First-principles data

r2SCAN+rVV10 run on VC10N2H8F3 (space group I222) finished: electron effective mass me* along the a direction = 4.8 m₀, electron mass parallel to the c-axis = 32 m₀